Calculated properties

We ran MGGAC on CaCoNiGe$_2$ (I$\bar{4}$m2) (-1% biaxial strain in the (001) plane) and found that its average DOS within approximately ±0.2 eV of the Fermi level is 0.457 states/eV per atom, its spin polarisation in the vicinity of the Fermi level is 14.94 % and its largest single-site spin moment (m$_{max}$) is 1.122 μB.